DFT results

Ge3Si7 [Cm], neutral Ge-on-Si antisite (site 4 of 7), 30-atom cell
functional: HSE06@PBE
calculated widest gap near the Fermi level: 1.185 eV
calculated gap between filled and empty levels: 1.185 eV
observed: Si0.7Ge0.3 (alloy, amorphous): optical gap 1.5 eV (film, hydrogenated (a-SiGe:H), Tauc plot)

ordered W0.5Mo0.5O3 [P4mm, tetragonal], neutral Mo-on-W antisite defect, calculated in a cell of 32 atoms
functional: HSE06
calculated widest gap near the Fermi level: 1.107 eV
calculated gap between filled and empty levels: 1.107 eV